First-principles data

Task: estimate the PET-OMAD-S (machine-learned potential) result for Al2In2AsP3 [P-4m2].
Answer: GH 34.17 GPa, modulus of elasticity (Hill average) 88.15 GPa, stiffness matrix element C11 124.0 GPa, stiffness matrix element C12 31.75 GPa, stiffness matrix element C13 54.50 GPa and stiffness matrix element C33 99.81 GPa

Task: estimate the PET-OMat-S (machine-learned potential) result for PbGe5Si2 [P3m1].
Answer: GH 29.60 GPa, modulus of elasticity (Hill average) 74.89 GPa, stiffness matrix element C11 92.52 GPa, stiffness matrix element C12 28.93 GPa, stiffness matrix element C13 34.33 GPa and stiffness matrix element C33 98.64 GPa

Q: What does PET-OMAD-S (machine-learned potential) give for Ir [R-3m]?
A: The GH is 208.1 GPa, the modulus of elasticity (Hill average) is 525.7 GPa, the ΔE vs. FCC is 45.66 meV atom⁻¹, the Poisson's ratio (Hill) is 0.263, the vL (polycrystal) is 5.336 km/s and the transverse sound velocity vt of the polycrystalline aggregate is 3.025 km/s.
Experimentally, Ir (Fm-3m) has a Young's modulus of 510 GPa (in tension), a Poisson's ratio of 0.26, a longitudinal speed of sound of 5.38 km/s (298 K) and a transverse speed of sound of 3.042 km/s (polycrystal, 293 K). Experimentally, Ir (fcc, Fm-3m) has a shear modulus of 210 GPa (298 K, annealed).

Q: What does MACE-MPA-0 (machine-learned potential) give for Nb2MgO6 [C2/m]?
A: The GH is 43.18 GPa, the modulus of elasticity (Hill average) is 113.4 GPa, the Poisson's ratio (Hill) is 0.313, the vL (polycrystal) is 6.037 km/s, the transverse sound velocity vt of the polycrystalline aggregate is 3.152 km/s and the Debye temperature from elastic constants is 446.6 K.